First-principles data

- tetragonal LaPd<sub>2</sub>B<sub>2</sub>C (I4/mmm): r²SCAN CIE 1976 lightness 69, CIELAB a* -3, b* value 0.00, C* (CIELAB color) 3
- TaZn<sub>2</sub> Laves phase: r²SCAN CIE 1976 lightness 76, CIELAB a* 1, b* value 5, C* (CIELAB color) 5